With r²SCAN, we obtain for a silicon atom occupying a germanium lattice site in ZrRh3Ge2 (No. 194) (substitution level 1/12) a mean density of states in a window of roughly ±0.4 eV centred on EF of 0.319 states/eV per atom. Calculations on a tin atom occupying an indium lattice site in La3In4Ge (No. 140) (substitution level 1/16) with HSE03 (remark: doubtful: the cells may differ in a second way, such as a distortion that only some of them made, so their differences needn't come from the stated change) yield a mean density of states in a window of roughly ±0.4 eV centred on EF of 0.507 states/eV per atom. With HSE06, we obtain for Fe3Co2Ni7 (No. 5) a mean density of states in a window of roughly ±0.4 eV centred on EF of 0.199 states/eV per atom, a spin polarisation near the Fermi level of 8.99 % and a maximum local spin moment of 3.372 μ_B. Calculations on Ca2Sr6NiPd (No. 38) with optB86b-vdW yield a mean density of states in a window of roughly ±0.4 eV centred on EF of 0.713 states/eV per atom. Calculations on neutral yttrium on the zinc site in YRuZn2 (No. 139) (calculated in a cell of 32 atoms) with r²SCAN yield a mean density of states in a window of roughly ±0.4 eV centred on EF of 0.382 states/eV per atom. With r²SCAN, we obtain for a germanium atom occupying a silicon lattice site in YbOs2Si2 (No. 139) (substitution level 1/10) a mean density of states in a window of roughly ±0.4 eV centred on EF of 0.438 states/eV per atom. Calculations on Sn substituting for Ga in GaBSb2 (R3m) (25% Sn) with r²SCAN+rVV10 yield a mean density of states in a window of roughly ±0.4 eV centred on EF of 0.249 states/eV per atom. Calculations on ZrPd7As2 (No. 69) with LDA yield a mean density of states in a window of roughly ±0.4 eV centred on EF of 0.434 states/eV per atom. With HSE06, we obtain for a silicon atom occupying a germanium lattice site (5-fold site) in LaNiGe3 (No. 107) (substitution level 1/15) a mean density of states in a window of roughly ±0.4 eV centred on EF of 0.201 states/eV per atom. With MS-B86bl, we obtain for Au3Cu (No. 221) a mean density of states in a window of roughly ±0.4 eV centred on EF of 0.267 states/eV per atom. With PBEsol, we obtain for Nb6Mo5Ru (No. 71) a mean density of states in a window of roughly ±0.4 eV centred on EF of 0.599 states/eV per atom, a VRH shear modulus G of 96.99 GPa, a Young's modulus (Voigt–Reuss–Hill average) of 256.0 GPa, a Voigt-Reuss-Hill Poisson ratio ν_VRH of 0.320, an aggregate compressional wave velocity VP of 6.125 km s⁻¹ and an isotropic aggregate VS of 3.154 km s⁻¹. With SOGGA, we obtain for MgPt8 (No. 139) a mean density of states in a window of roughly ±0.4 eV centred on EF of 1.034 states/eV per atom. Calculations on Ca3Cu4Ga4 (I-42m) with PBEsol yield a mean density of states in a window of roughly ±0.4 eV centred on EF of 0.464 states/eV per atom. With HSE12s, we obtain for a neutral indium vacancy in Ag4CuIn (No. 156) (calculated in a cell of 24 atoms) a mean density of states in a window of roughly ±0.4 eV centred on EF of 0.263 states/eV per atom. Calculations on Zr substituting for La in La6RhCo2 (P-31m) (1 in 18) with HSE06 yield a mean density of states in a window of roughly ±0.4 eV centred on EF of 0.730 states/eV per atom. With HSE06, we obtain for a neutral C interstitial in Nb3TiC2Ge2 (P3m1) (32-atom cell) a mean density of states in a window of roughly ±0.4 eV centred on EF of 0.340 states/eV per atom. With LDA, we obtain for CuAl2Se4 (No. 121) a mean density of states in a window of roughly ±0.4 eV centred on EF of 0.450 states/eV per atom. Calculations on Ti5Al2CN2 (No. 166) with TM yield a mean density of states in a window of roughly ±0.4 eV centred on EF of 0.442 states/eV per atom. Calculations on a neutral selenium vacancy in AgMnSe2 (No. 164) (calculated in a cell of 36 atoms) with LDA yield a mean density of states in a window of roughly ±0.4 eV centred on EF of 0.386 states/eV per atom, a spin polarisation near the Fermi level of 73.97 %, a total spin magnetic moment of the cell of 36.02 μ_B and a maximum local spin moment of 4.312 μ_B. Calculations on neutral hydrogen at an interstitial site in BaCuGa3 (No. 107) (calculated in a cell of 25 atoms) with HSE06 yield a mean density of states in a window of roughly ±0.4 eV centred on EF of 0.349 states/eV per atom. Calculations on the neutral ruthenium self-interstitial in Nb8RuAl3C4 (No. 44) (calculated in a cell of 32 atoms) with PBEsol yield a mean density of states in a window of roughly ±0.4 eV centred on EF of 0.466 states/eV per atom. With vdW-DF3-opt1, we obtain for Cd3Sn2PbAs3Sb3 (No. 8) a mean density of states in a window of roughly ±0.4 eV centred on EF of 0.164 states/eV per atom. Calculations on a silicon atom occupying a gallium lattice site (8-fold site) in Au8Ga3Sn2 (No. 12) (substitution level 1/6) with r²SCAN yield a mean density of states in a window of roughly ±0.4 eV centred on EF of 0.297 states/eV per atom. With LDA, we obtain for Ti2NbVO8 (No. 44) a mean density of states in a window of roughly ±0.4 eV centred on EF of 0.366 states/eV per atom, a spin polarisation near the Fermi level of 77.16 % and a maximum local spin moment of 1.563 μ_B.